First-principles data

| Formula | Space group | Case | Method | Remark | Result |
|---|---|---|---|---|---|
| Rb2K2MgBi2 | R-3m, rhombohedral | at the lattice parameters of Rb2K2CdBi2 | DFT-PBEsol | doubtful: the gap is so narrow that the bands may be inverted | hole mass (harmonic mean over directions) 1.306 m_e |
| BeSe | P-3m1 | - | LMBJ | - | electron effective mass 0.50 electron masses |